{"formula": "Fe2Al4O9", "sg": "No. 165", "xc": "DFT-r2SCAN", "volume [Å³ per atom]": 9.1}
{"formula": "Ga2GeO5", "sg": "No. 141", "xc": "DFT-r2SCAN", "lattice thermal conductivity in its best direction at 300 K by the Boltzmann equation in r2SCAN [W/(m K)]": 5.53}
{"formula": "magnesium manganese silicate (MgMnSiO4)", "sg": "No. 62", "xc": "r2SCAN+U", "density [g/cm³]": 3.68, "energy above competing phases [meV/atom]": -5}
{"formula": "indium oxyhydroxide (InO(OH))", "sg": "No. 31", "xc": "strained cells' stresses (r2SCAN)", "longitudinal modulus, as AMSET was given it [GPa]": 222}
{"formula": "Sc6Fe2Cd", "sg": "No. 71", "case": "(100) face", "xc": "DFT-r2SCAN", "surface energy [J/m²]": 1.24}
{"formula": "Ag2BeGeSe4", "sg": "No. 82", "xc": "r2SCAN+rVV10", "magnetic moment [μB per atom]": 0.00}
{"formula": "Cu2SiS3", "sg": "No. 36", "case": "temperature: 600, carriers: electrons, doping: 19", "xc": "DFT-r2SCAN", "mobility of electrons at 600 K by AMSET along the second-best axis [cm²/(V s)]": 36, "share of polar phonons in the pure crystal's scattering of electrons at 600 K [%]": 83, "rate at which polar phonons scatter electrons in the pure crystal at 600 K [per ps]": 51.8, "mobility with 10¹⁹ electrons per cm³ at 600 K by AMSET [cm²/(V s)]": 25, "conductivity with 10¹⁹ electrons per cm³ at 600 K by AMSET [S/cm]": 40, "peak power factor with electrons at 600 K by AMSET along the best axis [μW/(cm K²)]": 24.2}
{"formula": "Hf2ReZn", "sg": "No. 225", "xc": "the bands' velocities (r2SCAN, with PBEsol's spin-orbit correction)", "plasma energy in r2SCAN, with any correction for spin-orbit coupling [eV]": 3.29}
{"formula": "K3NaSn3Se8", "sg": "P4/nbm", "xc": "r2SCAN+rVV10, calibrated", "isomer shift of ¹¹⁹Sn [mm/s]": 1.60}
{"formula": "K2Ca4Si8O21", "sg": "No. 2", "xc": "DFT-HSE06", "computed least direct gap [eV]": 6.41}
{"formula": "Ba4InBi4", "sg": "No. 218", "xc": "DFT-r2SCAN", "volume [Å³ per atom]": 43.6}
{"formula": "Li2SnSiS4", "sg": "No. 121", "xc": "G0W0 from r2SCAN (with r2SCAN's spin-orbit coupling added)", "computed least direct gap by G0W0 with spin-orbit coupling [eV]": 2.73, "computed excess of the least direct gap over the band gap by G0W0 with spin-orbit coupling [eV]": 0.03}
{"formula": "SmFe2Ge2", "sg": "No. 139", "xc": "DFT-r2SCAN", "remark": "4f moments left out", "largest atomic moment [μB]": 2.79, "magnetisation [T]": 0.72, "size of the spin polarisation at Fermi level [%]": 14, "lead of parallel spins over the best other order [meV per magnetic atom]": 27}
{"formula": "otavite (CdCO3)", "sg": "R-3c", "xc": "r2SCAN+rVV10", "shear modulus [GPa]": 37, "Young's modulus [GPa]": 99}
{"formula": "Ba5Sb2O2", "sg": "No. 123", "xc": "G0W0 with spin-orbit coupling", "computed band gap [eV]": 1.11}
{"formula": "Hf3C2S", "sg": "No. 194", "xc": "DFT-r2SCAN", "formation energy [eV per atom]": -1.36}
{"formula": "Ca6ThO8", "sg": "No. 225", "xc": "DFT-r2SCAN", "formation energy [eV per atom]": -3.25}
{"formula": "BeZnSi2As4", "sg": "No. 82", "xc": "AMSET without the carriers' screening of phonons (r2SCAN's bands fitted to HSE06's, with spin-orbit coupling)", "mobility of electrons at 600 K by AMSET [cm²/(V s)]": 224, "peak power factor with electrons at 600 K by AMSET [μW/(cm K²)]": 61.4, "Seebeck coefficient with 10¹⁹ electrons per cm³ at 600 K by AMSET [μV/K]": -394, "peak figure of merit with electrons at 600 K for an assumed lattice": 1.75, "mobility of electrons at 600 K by AMSET along the second-best axis [cm²/(V s)]": 211, "rate at which polar phonons scatter electrons in the pure crystal at 600 K [per ps]": 18.0}
{"formula": "CdZn4Se4S", "sg": "R3m", "xc": "DFT-HSE06", "computed least direct gap [eV]": 2.22, "density [g/cm³]": 5.07, "energy above competing phases [meV/atom]": 15}
{"formula": "CuSiAsS", "sg": "No. 160", "xc": "DFT-HSE06", "computed least direct gap [eV]": 1.22, "density [g/cm³]": 4.28, "energy above competing phases [meV/atom]": -29}
{"formula": "AgZnGaSe3", "sg": "C2221", "case": "temperature: 300", "xc": "Boltzmann equation in r2SCAN", "mean lattice thermal conductivity at 300 K by the Boltzmann equation in r2SCAN [W/(m K)]": 1.51, "lattice thermal conductivity in its worst direction at 300 K by the Boltzmann equation in r2SCAN [W/(m K)]": 1.21, "ratio of the best direction's lattice thermal conductivity to the worst's at 300 K by the Boltzmann equation in r2SCAN": 1.45, "mean width of the phonons, as a share of their frequency, at 300 K by the Boltzmann equation in r2SCAN [%]": 3.14, "share of the lattice thermal conductivity that is tunnelling between modes at 300 K by the Boltzmann equation in r2SCAN [%]": 10.16}
{"formula": "MgFeCo", "sg": "Imma", "case": "(101) surface", "xc": "DFT-r2SCAN", "work function [eV]": 3.42}
{"formula": "Bi4SnTe7", "sg": "No. 164", "xc": "optB86b-vdW", "computed band gap [eV]": 0.33}
{"formula": "purple plague (AuAl2)", "sg": "Fm-3m", "observed": "density 7.71 g/cm³ (fcc, X-ray density from lattice constant)", "xc": "DFT-r2SCAN", "density [g/cm³]": 7.68, "energy above competing phases [meV/atom]": -183, "cohesive energy [eV/atom]": 4.02, "states at Fermi level [per eV per atom]": 0.29}